Simulation summary

[GGA-PBEsol] Zn2GeSiN4 in Pc, Al substituting for Zn (site 2 of 2), 12.5% Al: lattice parameter along the a axis = 5.131 Å, unit-cell edge length b = 5.366 Å, lattice constant c = 8.133 Å, average distance from the dopant site to its 4 nearest neighbors = 1.929 Å, change in average atomic volume = 0.813 %
[GGA-PBEsol] ruthenium dioxide (100) surface in #136, 8.9 Å film: surface energy = 1.7 J/m^2
[GGA-PBEsol] calcite-type GaBO3 in R-3c, neutral B-on-Ga antisite, 40-atom cell, from the pure elements (remark: doubtful: it includes the strain energy of another functional's geometry): energy of formation = 1.3 eV
[r²SCAN] ordered Ga0.8Al0.2Sb (100) surface in #44, 6.6 Å film: average nearest-neighbour interatomic distance = 2.653 Å, vertical distance between the film's topmost and bottommost nuclei = 4.866 Å, shortest interatomic distance = 2.639 Å
[GGA-PBEsol] HfTiO4 in Pmma, (100) surface, 7.8 Å film: ionization potential (IP) = 6.8 eV
[PET-MAD-S 1.6 (machine-learned potential)] Mo2Si3C5 in #44: Debye temperature from elastic constants = 599.5 K
[GGA-PBE] dicobalt silicide in #62: ΔEf = -0.4 eV/atom [expt.: formation enthalpy -117.2 kJ/mol (298 K)]
[HSE06@PBE] Ge3STe2 in Cm, (010) surface, 4.0 Å film: electron affinity χ = 3.7 eV